DFT results

DFT (r2SCAN) gives the (100) facet of orthorhombic potassium titanium fluoride (K₂TiF₅) [Immm, No. 71] (6.0 Å thin film) a γ_surf of 0.53 J m⁻².
r2SCAN+SOC gives the (100) surface of YTaAl [P4/nmm] (8.1 Å film) (remark: doubtful: it includes the strain energy of another functional's geometry) a γ_surf of 1.71 J m⁻².
DFT-PBEsol predicts that the (100) facet of tetragonal Li₂AcBS₄ [I4̄2m, No. 121] (15.8 Å thin film) has a computed energy gap of 1.79 eV.
SevenNet-0+D3(BJ) (machine-learned potential) predicts that monoclinic Na₅HCl₃F [Cm, No. 8] has a volume per atom of 18.6 Å³/atom.
DFT-PBEsol predicts that orthorhombic intermetallic CrIr₂Ru₃ [Amm2, No. 38] has an electronic density of states near the Fermi level (within about 0.4 eV) of 0.827 states/eV per atom and a mixing enthalpy with respect to Amm2 CrRu₅ and Amm2 CrIr₅ of -64.81 meV/atom.
optB88-vdW gives monoclinic TaWS₃Te [Cm, No. 8] a computed energy gap of 0.00 eV.
HSE12s+SOC predicts that the (100) facet of monoclinic In₄AlP₂Sb₃ [C2, No. 5] (14.6 Å thin film) has an ionization potential (IP) of 4.52 eV.
hybrid DFT (HSE06) predicts that the (101̄0) facet of trigonal intermetallic CoPt [P3̄m1, No. 164] (6.9 Å thin film) has a computed energy gap of 0.00 eV. Experiment gives bulk CoPt (P4/mmm) a band gap of 0 eV (metallic, no gap).
SevenNet-l3i5+D3(BJ) (machine-learned potential) gives a Sb dopant on a S site in orthorhombic WMoSSe₃ [Pmm2, No. 25] (on 1 of 8 sublattice sites) a substitution energy of 1.92 eV.
HLE17 gives delafossite LaCuO₂ a computed width of the largest electronic gap close to E_F of 2.409 eV and a computed highest occupied to lowest unoccupied eigenvalue gap of 2.409 eV.
SOGGA11 predicts that monoclinic BaSbAsP [Cm, No. 8] has a mixing enthalpy with respect to C2/m BaAs₂P and C2/m BaSb₂P of 12.07 meV/atom.
RS-DDH gives a neutral Sr interstitial in Sr3MoO6 [R-3] (40-atom cell) (remark: doubtful) a computed width of the largest electronic gap close to E_F of 2.487 eV.
hybrid DFT (HSE06) gives a Nb dopant on a Pt site in moncheite (platinum ditelluride) (doped with 5.56% niobium) an electronic density of states near the Fermi level (within about 0.4 eV) of 0.307 states/eV per atom.
hybrid DFT (HSE06) gives the (010) surface of Ca3Mg2In2 [Immm] (10.0 Å film) (remark: doubtful: it includes the strain energy of another functional's geometry) a γ_surf of 0.81 J m⁻².
r2SCAN+rVV10 predicts that orthorhombic TlCrO₂Cl₂ [Pmm2, No. 25] has a net magnetization of 0.50 μB per atom.
vdW-DF-cx predicts that a film, in (100) orientation, of intermetallic HfNbAg (film thickness ~8 Å) has an electron work function of 3.31 eV.